Computed values

* BaMnNb4O8 (space group P4/m): r2SCAN (remark: the magnetic order is undecided) net magnetization 0.00 μB per atom
* GdB₂C (space group Pbam): r2SCAN (remark: the magnetic order is undecided) net magnetization 0.00 μB per atom
* LaSbTe3 (space group R3m): r²SCAN+rVV10 net magnetization 0.00 μB per atom
* CsInTe2 (space group I4/mcm): r²SCAN+rVV10 net magnetization 0.00 μB per atom
* Mn2GaC (space group P63/mmc): r2SCAN net magnetization 0.00 μB per atom
* CuCaAs (space group P4/nmm): r2SCAN net magnetization 0.00 μB per atom
* AgMoPO4F2 (space group C2): r²SCAN+U net magnetization 0.00 μB per atom
* SnPtS₂ (space group P2₁/c): r²SCAN+rVV10 net magnetization 0.00 μB per atom